First-principles data

BeZnTe2 in Cm, #8
functional: HSE06
remark: doubtful
effective mass of electrons: 0.33 mₑ

LaIrGe in P63/mmc
functional: r²SCAN
DOS within ~0.2 eV of EF: 0.743 states/eV per atom

Sc3MnNi6Cu6 in R3
functional: PET-OMat-S (machine-learned potential)
Voigt–Reuss–Hill shear modulus: 25.86 GPa
polycrystalline Young's modulus (Hill): 72.23 GPa
maximum zone-centre vibrational frequency of the computational cell: 289.6 cm-1
formation energy referenced to the R32 phases of Sc2Ni3Cu3 and Mn2Ni3Cu3: -3.750 meV/atom
VRH Poisson's ratio: 0.397
polycrystalline longitudinal elastic wave velocity vl: 4.576 km/s

Au7Bi in Fm-3m, #225, neutral point defect Au_Bi, 32-site supercell
functional: r²SCAN
DOS within ~0.4 eV of EF: 0.277 states/eV per atom

Y6AsSe5(010) slab in C2/m, #12, 12.1 Å thin film
functional: PET-OMAD-S (machine-learned potential)
specific surface energy: 0.9 J m-2

MgAc2O4(100) slab in I4/mmm, #139, 3.9 Å thin film
functional: MACE-MPA-0 (machine-learned potential)
specific surface energy: 0.8 J m-2

ZnN6 in C2, As substituting for Zn, 1 in 4
functional: HSE06
energy of substitution: 3.3 eV

Ca3PdIn3Sn2 in P-62m, #189
functional: r²SCAN
DOS within ~0.2 eV of EF: 0.272 states/eV per atom

CuRuBr6 in C2/m, #12, sheet, 2-layer-thick film
functional: r²SCAN+D3(BJ)
mean nearest-neighbour distance: 2.417 Å
thickness between the outermost atoms: 8.842 Å
mean interlayer d-spacing: 5.475 Å

Cd2Zn4S3Se3 in Cm
functional: v2-sregTM
hole eff. mass (directional harmonic avg.): 0.329 mₑ
median optical transition energy: 5.767 eV

ZrTa2MoS8 in Pmm2, #25, neutral point defect Mo_Ta (site 2 of 2), 24-site supercell
functional: rVV10
DOS within ~0.4 eV of EF: 0.386 states/eV per atom
near-EF spin polarization: 14.79 %
net spin magnetic moment per cell: 1.972 μ_B
maximum atom-resolved spin moment: 0.317 μ_B

BaTeS3 in Pnma, #62, point defect Pb_Ba, on 1 of 8 sublattice sites
functional: LDA
calculated width of the largest electronic gap close to EF: 1.662 eV
calculated HOMO-LUMO gap: 1.662 eV